Calculated properties

PET-MAD-S 1.6 (machine-learned potential) gives TiTa (space group Pmmn, #59) a heat of formation of 0.09 eV/atom.

GGA-PBEsol predicts that Ge<sub>2</sub>SnN<sub>4</sub> (space group Pm, #6) has a mean atomic volume of 13.5 Å³ per atom.

r²SCAN predicts that Cd<sub>2</sub>ZnSSe<sub>2</sub> (space group Cm, #8) ((100) plane strained biaxially by +2%) has an a of 15.05 angstrom, a unit cell dimension b of 4.230 angstrom, a c of 10.21 angstrom, a ρ of 5.114 g cm⁻³, a mean nearest-neighbour distance of 2.515 angstrom and a distance from sulfur to the closest atom in its first coordination shell of 2.386 angstrom.

GGA-PBEsol gives SnWO<sub>5</sub> (space group Pm, #6) (sheared by +4.5% between the [001] and [010] axes) (remark: doubtful) a m<sub>h</sub>* (harmonic average over directions) of 2.165 m_e.

GGA-PBEsol predicts that Ca<sub>2</sub>PCl (space group P3m1, #156) has an effective mass of electrons of 0.75 m_e.

GGA-PBE predicts that LiBiO<sub>3</sub> (space group R-3, #148) has an effective mass of electrons of 0.37 m_e.

r²SCAN gives GdCu5 (space group P6/mmm) (-1% biaxial strain in the (0001) plane) a total density of states (TDOS) at E<sub>F</sub> of 0.584 states/eV per atom, a DOS spin polarization near E<sub>F</sub> of 14.40 % and an average in-plane stress (σ<sub>xx</sub> + σ<sub>yy</sub>)/2 (tensile > 0) of -1.847 GPa.

r2SCAN+rVV10 gives WMo2VTe8 (space group Pm) (+1.2% biaxial strain in the (001) plane) a density of states N(E) averaged over approximately E<sub>F</sub> ± 0.4 eV of 0.365 states/eV per atom, a strain energy of 3.146 meV atom⁻¹ and an average in-plane stress (σ<sub>xx</sub> + σ<sub>yy</sub>)/2 (tensile > 0) of 1.728 GPa.

vdW-DF-C09 gives WRh (space group P-6m2, #187) a mean atomic volume of 14.7 Å³ per atom.

GW (G0W0 from PBE) gives LaYO<sub>3</sub> (space group P3m1, #156) ((11-20) plane strained biaxially by -1.2%) a computed electronic band gap of 5.44 eV.

GGA-PBE gives a 2D sheet of CuTe (in-plane strain: +4.5%, biaxial) a work function of 4.86 eV.

r²SCAN gives Ru<sub>2</sub>Co<sub>2</sub>NiSi<sub>10</sub> (space group R3m, #160) ((0001) plane strained biaxially by +1%) a strain along the (0001) plane normal of -0.749 %.

PET-MAD-S 1.6 (machine-learned potential) predicts that CdZn2S3 (space group P3m1) has a mean atomic volume of 21.4 Å³ per atom.

SevenNet-0 (machine-learned potential) gives LiMg<sub>14</sub>Ti (space group Amm2, #38) a heat of formation of 0.05 eV/atom.

GGA-PBE predicts that InGaAs<sub>2</sub> (space group C2, #5) (atomic ordering with P-4m2 symmetry) has an a of 13.41 angstrom, a unit cell dimension b of 5.947 angstrom, a c of 8.467 angstrom, a ρ of 5.214 g cm⁻³ and a mean nearest-neighbour distance of 2.554 angstrom.

GGA-PBE gives Sr<sub>2</sub>HfTiO<sub>6</sub> (space group Amm2, #38) (remark: doubtful) a mean atomic volume of 13.5 Å³ per atom.